PW6B95-D3(BJ)//ωB97X-D3(BJ) gives the gas-phase ligand exchange Rh(hfac)(CO)2 + Si2H6 → RhH(CO)2 + CF3C(O)CHC(CF3)OSiH2SiH3 (hfac: hexafluoroacetylacetonate) (remark: not checked against measurements) an enthalpy of reaction at 298 K of 115.8 kJ mol⁻¹.